With vdW-DF2, we obtain for BrCl (space group Cmcm) an enthalpy of formation of -0.14 eV per atom.
Calculations on BiSc(BO3)2 (space group R-3) with r2SCAN yield a net magnetic moment μ of 0.00 Bohr magnetons per atom.
Calculations on CrNaCs2Cl6 (space group #225) with time-dependent LDA yield a TDDFT principal electron energy-loss peak position of 22.4 eV.
With r2SCAN, we obtain for BaPbCl4 (space group Pmc21) a net magnetic moment μ of 0.00 Bohr magnetons per atom.
With r2SCAN+rVV10, we obtain for GaBi8B23S48 (space group #1) a low-frequency dielectric constant of 8.5.
With strained cells' stresses (r2SCAN+rVV10), we obtain for BeMgGeSe4 (space group #82) (temperature: 300, carriers: holes, doping: 19) a longitudinal elastic constant supplied to AMSET of 78 GPa.
Calculations on In2(NO2)Cl5 (space group P1) with HSE06 yield a computed band-gap energy of 4.40 eV.
Calculations on NaBrF4 (sodium tetrafluorobromate) (space group #140) with DD-r2SCANH with spin-orbit coupling yield a computed band-gap energy of 7.36 eV.
Calculations on SrZnOS (strontium zinc oxysulfide) (space group #186) with r2SCAN+rVV10 yield a volume per atom of 19.2 Å³ per atom.
With r2SCAN+rVV10, we obtain for Li6Al5H5 (space group R-3m) an enthalpy of formation of -0.29 eV per atom.
Calculations on NaCdPO4 (sodium cadmium phosphate) (space group #62) with r2SCAN+rVV10 yield a minimum optical phonon frequency at q = 0 of 66 1/cm and a highest Γ-point phonon frequency including LO–TO splitting of 1134 1/cm.
With r2SCAN, we obtain for CaTl2O2 (space group #164) a volume per atom of 19.6 Å³ per atom.
Calculations on Pb3In2Se3Cl2 (space group R3m) with HISS yield a band gap calculated with HISS of 0.76 eV and a computed difference between the lowest direct and fundamental band gaps (E_dir − Eg) in HISS of 0.06 eV.
Calculations on AgLuSe2 (space group #164) (temperature: 300, carriers: holes, doping: 19) with AMSET in r2SCAN with spin-orbit coupling yield a Seebeck coefficient calculated with AMSET at room temperature and a hole concentration of 10¹⁹ cm⁻³ of 169 μV/K.
Calculations on Mn2Ba2SbAsF2 (space group #129) with r2SCAN, averaged at 300 K yield an average hole effective mass of 0.58 m_0.
Calculations on YCoGa2 (space group Cmcm) (compare: mixture) with LDA against the same mixture yield a formation energy with respect to competing phases (LDA) of -52 meV/atom.
With a learned potential, Reuss's bound at 300 K, on a structure that the potential relaxed and DFT didn't, we obtain for Al5Ni3Mo4B4 (space group #47) a MLIP-predicted bulk modulus (Reuss average) at room temperature of 196.9 GPa.
Calculations on CeNF (space group #166) with r2SCAN+rVV10 yield a volume per atom of 14.3 Å³ per atom.
Calculations on Re2TaTi (space group #225) with r2SCAN yield an enthalpy of formation of -0.51 eV per atom.
Calculations on NaBaAlH6 (space group F-43m) with r2SCAN yield a r2SCAN-calculated ε_inf of 3.63.
With r2SCAN+D4, we obtain for SbOBr (space group P21) a net magnetic moment μ of 0.00 Bohr magnetons per atom.
With r2SCAN, we obtain for Ti3Sc2Ca3O12 (space group #230) a ρ_calc of 3.57 g cm⁻³ and a cohesive energy (E_coh) of 6.67 eV per atom.
With r2SCAN+D4, we obtain for NO2ClF2 (space group #2) a net magnetic moment μ of 0.00 Bohr magnetons per atom.
Calculations on SiS2-type beryllium chloride with r2SCAN+rVV10 yield a ρ_calc of 2.04 g cm⁻³, an energy relative to competing phases of 16 meV/atom and a cohesive energy (E_coh) of 3.86 eV per atom. In experiments on it, the density is 1.89 g/cm³ (α' (metastable, orthorhombic body-centred, SiS2 type), X-ray). In experiments on BeCl2 (phase not stated), the cohesive energy is 1058.1 kJ/mol (298 K, enthalpy of atomisation at 298.15 K).